DFT results

La2MgP2 (space group P4/mbm, tetragonal)
functional: SevenNet-l3i5 (machine-learned potential)
polycrystalline shear modulus in the Voigt-Reuss-Hill approximation: 25.27 GPa
isotropic Young's modulus in the Voigt–Reuss–Hill (VRH) scheme: 67.27 GPa
C11: 86.70 GPa
C12: 45.01 GPa
C13: 54.29 GPa
C33: 134.3 GPa

Ni2Co3Cu3Al8 (space group Amm2)
functional: MACE-MPA-0 (machine-learned potential)
polycrystalline shear modulus in the Voigt-Reuss-Hill approximation: 67.18 GPa
isotropic Young's modulus in the Voigt–Reuss–Hill (VRH) scheme: 177.0 GPa
maximum zone-centre vibrational frequency of the computational cell: 349.8 cm-1
alloy formation enthalpy from the Cmmm parent compounds NiCu3Al4 and NiCo3Al4: -7.033 meV/atom
Hill-averaged Poisson ratio: 0.317
polycrystalline P-wave velocity: 6.491 km/s

HfZrRe4 (space group P63mc)
functional: PET-MAD-S 1.6 (machine-learned potential)
polycrystalline shear modulus in the Voigt-Reuss-Hill approximation: 40.67 GPa
isotropic Young's modulus in the Voigt–Reuss–Hill (VRH) scheme: 112.5 GPa
maximum zone-centre vibrational frequency of the computational cell: 221.0 cm-1
alloy formation enthalpy from the P63/mmc parent compounds HfRe2 and ZrRe2: 3.784 meV/atom
Hill-averaged Poisson ratio: 0.382
polycrystalline P-wave velocity: 3.620 km/s

LuLiSe2 (space group R-3m, rhombohedral)
functional: r²SCAN
polycrystalline shear modulus in the Voigt-Reuss-Hill approximation: 29.96 GPa
isotropic Young's modulus in the Voigt–Reuss–Hill (VRH) scheme: 73.95 GPa
C11: 108.5 GPa
C12: 26.96 GPa
C13: 20.02 GPa
C33: 74.51 GPa